Within r²SCAN+U, Ca2MnIrO6 [C2/m] is found to have a nearest-neighbour Mn–O distance of 1.93 angstrom, a nearest-neighbour Ir–O distance of 1.96 angstrom and a nearest-neighbour Ca–O distance of 2.26 angstrom.
SrPbGeS4 [P21/m] was studied in r²SCAN+rVV10, where its principal EFG component V$_{zz}$ at the Sr site equals -4.06 ×10²¹ V/m², its η$_{Q}$(Sr) equals 0.60, its absolute value of eQV_zz/h at the strontium nucleus equals 29.9 MHz, its highest nuclear quadrupole resonance frequency of strontium equals 4.84 MHz, its principal EFG component V$_{zz}$ at the Pb site equals -6.47 ×10²¹ V/m² and its η$_{Q}$(Pb) equals 0.78.